Simulation summary

Q³ α-cristobalite SiO2(101) surface (4.9 SiOH nm⁻²), band of the bend of OH bonded to Hf and Si (the lower in wavenumber of 2 such; one mode per cell) at the reacting site before the step Hf-O-H* + TiCl4 → Hf-O-TiCl3* + HCl (earlier: HfCl4 binds at O-H and loses Cl as HCl, then H2O replaces the grafted group's Cl with OH, releasing HCl (three times)), 1.6 nm² supercell / r²SCAN+rVV10 (remark: not checked against measurements; less sure, as it couples to atoms that were held) / I_IR per cell (E ⊥ surface): 16 km/mol